Q: What does HSE06+D3(BJ) give for NbTe2 in P63/mmc?
A: The ΔHf is -0.5 eV per atom.

Task: estimate the DFT (PBEsol) result for MgNiCuZn in F-43m.
Answer: lowest optical-branch frequency at the BZ center (negative for an imaginary mode) 137.7 cm-1

Task: estimate the r2SCAN meta-GGA result for TiPtAu2 in P4/mmm.
Answer: ΔHf -0.3 eV per atom

Q: What does r2SCAN meta-GGA give for MgHfGeO5 in Cmc2_1?
A: The mean high-frequency relative permittivity is 3.593 and the directionally averaged long-wavelength refractive index is 1.895.

Task: estimate the HSE06 hybrid DFT result for YRu2SiP in I4mm (on the lattice of YFe2SiP).
Answer: DOS near EF (about ±0.2 eV) 0.252 states/eV per atom

Q: What does r2SCAN+D3(BJ) give for VTe2 in P-3m1 (+1.2% shear strain between [1-100] and [0001]) (remark: doubtful: the cells may be in different spin or electronic states, so their differences needn't come from the stated change; without LO-TO splitting)?
A: The top zone-centre optical mode is 265 cm-1.

Q: What does HSE06 hybrid DFT give for MnFe2Al in Fm-3m (on the lattice of MnFe2Ga) (remark: doubtful; without LO-TO splitting)?
A: The top zone-centre optical mode is 275 cm-1.

Q: What does AK13 give for B2NP in P-4m2?
A: The mean high-frequency relative permittivity is 7.475 and the directionally averaged long-wavelength refractive index is 2.734.

Q: What does PET-MAD-S 1.6 (machine-learned potential) give for Rb2InScS4 in P-3m1?
A: The GH is 27.10 GPa, the Hill-averaged Young's modulus is 68.79 GPa, the elastic stiffness constant C11 is 87.57 GPa, the elastic stiffness constant C12 is 36.50 GPa, the elastic stiffness constant C13 is 25.74 GPa and the elastic stiffness constant C33 is 95.94 GPa.

Q: What does rSCAN give for Sr2PtZn in R3m?
A: The DOS near EF (about ±0.2 eV) is 0.579 states/eV per atom and the Fermi velocity averaged over the Fermi surface is 5.100 10⁵ m/s.

Q: What does r2SCAN+D3(BJ)-ATM give for spinel magnesium orthogermanate?
A: The ΔHf is -2.6 eV per atom.

Q: What does r2SCAN+D3(BJ) give for In3GaTe4I4 in P1?
A: The ΔHf is -0.6 eV per atom.

Q: What does r2SCAN meta-GGA give for PdIn in Pm-3m (+1.6% uniaxial strain along [110])?
A: The lowest optical-branch frequency at the BZ center (negative for an imaginary mode) is 130.8 cm-1.

Task: estimate the DFT (PBEsol) result for Hf3MoRu2 in P4/mmm.
Answer: cell volume per atom 17 Å3/atom

Q: What does r2SCAN meta-GGA give for SrPtGe3 in Fmm2?
A: The DOS near EF (about ±0.4 eV) is 0.306 states/eV per atom and the maximum zone-centre vibrational frequency of the computational cell is 241.1 cm-1.

Task: estimate the HSE06 hybrid DFT result for ScIn3O6 in Pmn2_1.
Answer: theoretical Eg 2.9 eV